{"compound": "Sr4ScNbS8", "space_group": "C2/m", "method": "DFT-PBE", "calculated density [g/cm3]": 3.461, "mean nearest-neighbour (NN) spacing [angstrom]": 2.600, "lattice constant a [angstrom]": 15.85, "b lattice parameter [angstrom]": 4.869, "c-axis length [angstrom]": 9.722, "conventional unit cell angle β [deg]": 107.7}
{"compound": "Ta2H", "space_group": "C2/m", "system": "at the lattice parameters of V2H", "method": "optB88-vdW", "electronic DOS in a window of about ±0.2 eV centered on the Fermi energy [states/eV per atom]": 0.391, "average Fermi velocity [10⁵ m/s]": 6.841}